Computed values

Calculations on hole transport in ordered Mg₀.₅Cd₀.₅Te in P3m1 with HSE06 with spin–orbit coupling yield a Seebeck coefficient at 900 K (doping 1e+18 per cm³) of 678 μV/K, a Seebeck coefficient at 900 K (doping 1e+19 per cm³) of 480 μV/K, a Seebeck coefficient at 900 K (doping 1e+20 per cm³) of 284 μV/K and a Seebeck coefficient at 900 K (doping 1e+21 per cm³) of 108 μV/K.

Calculations on Mg₂ZnF₆ in P-3m1 with r2SCAN (remark: without LO-TO splitting) yield a highest zone-center phonon of 585 cm⁻¹.

With r2SCAN+rVV10, we obtain for potassium hydrogen cyanamide in P2₁2₁2₁ a vibrational free energy (50 K) of 134 meV/atom, a vibrational free energy (100 K) of 131 meV/atom, a vibrational free energy (200 K) of 119 meV/atom, a vibrational free energy (298 K) of 100 meV/atom, a vibrational free energy (600 K) of 13 meV/atom and a vibrational free energy (1000 K) of -148 meV/atom.

With r2SCAN with spin–orbit coupling, we obtain for Tl2Te3 in C2/c (remark: The undoped crystal's own electrons and holes change the coefficient by 10 μV/K or more up to 10¹⁸ per cm³ at 600 K and up to 10¹⁹ at 900 K, and the second set's often at heavier doping and lower temperature too. Those values, of which some even have their sign reversed, hang on the gap, and on giving electrons and holes the same relaxation time. r2SCAN usually makes a gap too narrow. HSE06 gives these bands a gap of 0.68 eV) a undoped Seebeck coefficient (third, 300 K) of 452 μV/K, a undoped Seebeck coefficient (third, 600 K) of 108 μV/K and a undoped Seebeck coefficient (third, 900 K) of -205 μV/K.